{"compound": "Ca2VPt4Ge3", "space_group": "P-4m2", "method": "r2SCAN", "average net Bader charge per Ca atom [e]": 1.44, "average net Bader charge per V atom [e]": 1.14, "average net Bader charge per Pt atom [e]": -1.16, "average net Bader charge per Ge atom [e]": 0.21}
{"compound": "Mg3Zn8Sn", "space_group": "P3m1", "method": "r2SCAN", "average net Bader charge per Mg atom [e]": 1.56, "average net Bader charge per Zn atom [e]": -0.55, "average net Bader charge per Sn atom [e]": -0.31}
{"compound": "SrPbMnCl6", "space_group": "P-31c", "method": "r2SCAN+U+rVV10", "average net Bader charge per Sr atom [e]": 1.63, "average net Bader charge per Pb atom [e]": 1.38, "average net Bader charge per Mn atom [e]": 1.47, "average net Bader charge per Cl atom [e]": -0.75}
{"compound": "Ba4PdTi2O10", "space_group": "Cmce", "method": "r2SCAN", "average net Bader charge per Ba atom [e]": 1.60, "average net Bader charge per Pd atom [e]": 1.36, "average net Bader charge per Ti atom [e]": 2.27, "average net Bader charge per O atom [e]": -1.23}
{"compound": "KYMnSe3", "space_group": "Cmcm", "method": "r2SCAN+rVV10", "average net Bader charge per K atom [e]": 0.83, "average net Bader charge per Y atom [e]": 1.95, "average net Bader charge per Mn atom [e]": 1.01, "average net Bader charge per Se atom [e]": -1.26}
{"compound": "Ca2Pt4AgSi3", "space_group": "P-4m2", "method": "r2SCAN", "average net Bader charge per Ca atom [e]": 1.46, "average net Bader charge per Pt atom [e]": -1.41, "average net Bader charge per Ag atom [e]": -0.04, "average net Bader charge per Si atom [e]": 0.92}
{"compound": "CsPbCrCl6", "space_group": "P312", "method": "r2SCAN+U+rVV10", "average net Bader charge per Cs atom [e]": 0.90, "average net Bader charge per Pb atom [e]": 1.34, "average net Bader charge per Cr atom [e]": 1.68, "average net Bader charge per Cl atom [e]": -0.65}
{"compound": "NaIr2Ga2", "space_group": "P4/mbm", "method": "r2SCAN", "average net Bader charge per Na atom [e]": 0.80, "average net Bader charge per Ir atom [e]": -1.02, "average net Bader charge per Ga atom [e]": 0.62}
{"compound": "RbKVSe2S", "space_group": "C2/m", "method": "r2SCAN+rVV10", "average net Bader charge per Rb atom [e]": 0.82, "average net Bader charge per K atom [e]": 0.82, "average net Bader charge per V atom [e]": 1.42, "average net Bader charge per Se atom [e]": -1.02, "average net Bader charge per S atom [e]": -1.03}
{"compound": "ScAg8", "space_group": "I4/mmm", "method": "r2SCAN", "average net Bader charge per Sc atom [e]": 1.63, "average net Bader charge per Ag atom [e]": -0.20}
{"compound": "TaV4Ru5", "space_group": "P4/mmm", "method": "r2SCAN", "average net Bader charge per Ta atom [e]": 0.98, "average net Bader charge per V atom [e]": 1.13, "average net Bader charge per Ru atom [e]": -1.10}
{"compound": "Y4Cu7O16", "space_group": "P-1", "method": "r2SCAN", "average net Bader charge per Y atom [e]": 2.26, "average net Bader charge per Cu atom [e]": 1.24, "average net Bader charge per O atom [e]": -1.11}
{"compound": "CeTe2Br2", "space_group": "C2/m", "method": "r2SCAN+rVV10", "average net Bader charge per Ce atom [e]": 1.85, "average net Bader charge per Te atom [e]": -0.29, "average net Bader charge per Br atom [e]": -0.64}
{"compound": "C8H18N2O9", "space_group": "P2/c", "method": "r2SCAN+rVV10", "average net Bader charge per C atom [e]": 0.92, "average net Bader charge per H atom [e]": 0.35, "average net Bader charge per O atom [e]": -1.26, "average net Bader charge per N atom [e]": -1.16}
{"compound": "TmRu2Si2", "space_group": "I4/mmm", "method": "r2SCAN", "average net Bader charge per Tm atom [e]": 1.75, "average net Bader charge per Ru atom [e]": -1.18, "average net Bader charge per Si atom [e]": 0.30}
{"compound": "C9H12BrNO3S", "space_group": "P-1", "method": "r2SCAN+rVV10", "average net Bader charge per C atom [e]": 0.13, "average net Bader charge per H atom [e]": 0.08, "average net Bader charge per O atom [e]": -1.28, "average net Bader charge per N atom [e]": -1.37, "average net Bader charge per S atom [e]": 3.17, "average net Bader charge per Br atom [e]": -0.14}
{"compound": "iron(III) fluoride", "space_group": "C2/m", "method": "r2SCAN+U+rVV10", "average net Bader charge per Fe atom [e]": 2.14, "average net Bader charge per F atom [e]": -0.71}
{"compound": "CaPtGaAl2", "space_group": "I4mm", "method": "r2SCAN", "average net Bader charge per Ca atom [e]": 1.42, "average net Bader charge per Pt atom [e]": -3.03, "average net Bader charge per Ga atom [e]": -1.49, "average net Bader charge per Al atom [e]": 1.55}
{"compound": "RbNa2RhH6", "space_group": "P-3m1", "method": "r2SCAN", "average net Bader charge per Rb atom [e]": 0.83, "average net Bader charge per Na atom [e]": 0.85, "average net Bader charge per Rh atom [e]": 0.06, "average net Bader charge per H atom [e]": -0.43}
{"compound": "CsPbTaO4", "space_group": "P21/m", "method": "r2SCAN+rVV10", "average net Bader charge per Cs atom [e]": 0.88, "average net Bader charge per Pb atom [e]": 1.31, "average net Bader charge per Ta atom [e]": 2.75, "average net Bader charge per O atom [e]": -1.23}
{"compound": "Rb2AgBrCl3", "space_group": "Amm2", "method": "r2SCAN+rVV10", "average net Bader charge per Rb atom [e]": 0.86, "average net Bader charge per Ag atom [e]": 0.72, "average net Bader charge per Br atom [e]": -0.54, "average net Bader charge per Cl atom [e]": -0.63}
{"compound": "TlPa2Cl8", "space_group": "P-1", "method": "r2SCAN+rVV10", "average net Bader charge per Tl atom [e]": 0.81, "average net Bader charge per Pa atom [e]": 2.39, "average net Bader charge per Cl atom [e]": -0.70}
{"compound": "FeB-type YPt", "space_group": "Pnma", "method": "r2SCAN", "average net Bader charge per Y atom [e]": 1.74, "average net Bader charge per Pt atom [e]": -1.74}
{"compound": "Ta3VB8", "space_group": "P6/mmm", "method": "r2SCAN", "average net Bader charge per Ta atom [e]": 1.53, "average net Bader charge per V atom [e]": 1.29, "average net Bader charge per B atom [e]": -0.74}